Simulation summary

Zr-N bond-breaking reaction in wet etching of an oxidized zirconium nitride surface (modeled as the cluster Zr(OH)<sub>3</sub>-NH<sub>2</sub>) by aqueous H<sub>3</sub>PO<sub>4</sub>, 3 further explicit waters, etchant at 1 mol/L, a second alternative to the lowest path found, a path on which the metal first binds the new group by PBE0-D3(BJ)/SMD//B3LYP-D4 (remark: this method missed its lab check; rough, as a constrained structure stands in for a saddle; the metal has fewer neighbors than in many solids, so may react far more easily than its film; the metal may hold too few waters; ωB97M-V's barriers on metals are below measured ones) → Gibbs free energy barrier at 25 °C (largest rise from the reactants or any preceding minimum) 61.6 kJ mol⁻¹
aqueous cleavage of the Hf-O bond of Hf(OH)3-OTi(OH)3 (a cluster model of doped or mixed HfO2) by H2O2 (keeping its O-O bond), explicit solvation by 3 extra H2O, etchant conc. 1 M, alternate mechanism to the lowest found, via initial addition of the new ligand to the metal by r²SCAN-D4/SMD//B3LYP-D4 (remark: this method missed its lab check; the metal has fewer neighbors than in many solids, so may react far more easily than its film; the metal may hold too few waters; ωB97M-V's barriers on metals are below measured ones; forms with a further bridge, which can be much lower, were left out) → Gibbs free energy barrier at 25 °C (largest rise from the reactants or any preceding minimum) 76.3 kJ mol⁻¹